compound & system & method & remark & result \\
\hline
amorphous SiO$_2$ with 4.1×10¹⁴ OH/cm² & reaction [C8H17O3P]H* + HfCl4 → [C8H17O3P]HfCl3* + HCl at a full inhibitor layer of octylphosphonic acid (bound by OctPO3H2 + OH* → PC8H18O3* + H2O; 4.1 per nm²), at a gas pressure of 10 Pa, in a 1.45 nm² simulation cell & transition-state theory on HSE06-D3(BJ)//r2SCAN+rVV10 & not checked against measurements; a higher saddle may lie on the way; from a constrained structure, not a true saddle; one patch of a glass that a learned potential made; the slab has a lower form; the top may be a constrained point on the way into the layer; with estimated vibrations & Arrhenius activation energy of the reaction from the adsorbed state (250 °C) 0.59 eV; log10 of the rate constant of the reaction from the adsorbed state in s⁻¹ (250 °C) 6.4; log10 of the reaction probability per collision (250 °C) -5.6 \\
amorphous HfO$_2$ with 6.7×10¹⁴ OH/cm² & reaction O-H* + HfCp(OMe)3 → O-Hf(C5H5)(OMe)2* + MeOH (HfCp(OMe)3 = (cyclopentadienyl)trimethoxohafnium) at a full inhibitor layer of acetic acid (bound by AcOH + OH* → C2H3O2* + H2O; 6.7 per nm²), less one molecule per cell,, at a gas pressure of 10 Pa, in a 1.19 nm² simulation cell & transition-state theory on optB88-vdW//r2SCAN+rVV10 & not checked against measurements; a spectator ligand has slipped on or left its metal; an unconfirmed saddle; one patch of a glass that a learned potential made; other bonds change too; with estimated vibrations & Arrhenius activation energy of the reaction from the adsorbed state (250 °C) 0.62 eV; log10 of the rate constant of the reaction from the adsorbed state in s⁻¹ (250 °C) 1.1; log10 of the reverse rate constant in s⁻¹ (250 °C) 9.8; log10 of the reaction probability per collision (250 °C) -9.0 \\
bare TiN(100) surface & reaction Ru(tmm)(CO)3 → Ru(tmm)(CO)2* + CO* (Ru(tmm)(CO)3 = tricarbonyl(trimethylenemethane)ruthenium) at a full inhibitor layer of (dimethylamino)dimethyl(octyl)silane (bound by SiMe2(nOct)(NMe2) → SiC12H28N* + ½ H2; 1.1 per nm²), at a gas pressure of 10 Pa, in a 1.78 nm² simulation cell & transition-state theory on r2SCAN+rVV10 & not checked against measurements; from a constrained structure, not a true saddle; other bonds change too; the top may be a constrained point on the way into the layer; with estimated vibrations & Arrhenius activation energy of the reaction from the adsorbed state (250 °C) 0.87 eV; log10 of the prefactor of the reaction from the adsorbed state in s⁻¹ (250 °C) 11.3; log10 of the rate constant of the reaction from the adsorbed state in s⁻¹ (250 °C) 2.9; log10 of the reverse rate constant in s⁻¹ (250 °C) 1.4; log10 of the forward rate per site in s⁻¹, ignoring the reverse reaction (250 °C) -6.0 \\